When the band of the rock of CH2 bonded to C and N (mixed with the rock of CH3 bonded to C; the lower in wavenumber of 2 such; 3 modes per cell) at the reacting site before the step O-H* + O-Hf(NEtMe)3* → (O)2Hf(NEtMe)2* + HNEtMe (earlier: Hf(NEtMe)4 binds at O-H and loses NEtMe as HNEtMe) on amorphous SiO<sub>2</sub> slab bearing 4.1 OH per square nanometer of surface (1.5 nm² cell) is calculated with DFT (PBEsol) (remark: such values missed their lab check in r2SCAN+rVV10; one small patch, and a learned potential made the glass), the harmonic wavenumber (intensity-weighted mean) is 761 cm-1. When interstitial C next to interstitial H in diamond cubic Si [Fd-3m] (charge -1, C1 symmetry, local vibrational mode: the highest of 6, mainly a stretch of C-H) is calculated with r2SCAN meta-GGA, the harmonic wavenumber is 2926 cm-1, the harmonic wavenumber (64-site cell, one k-point) is 2917 cm-1, the harmonic wavenumber (D in place of the defect's H) is 2145 cm-1 and the harmonic wavenumber (¹³C in place of ¹²C at the defect's C) is 2918 cm-1.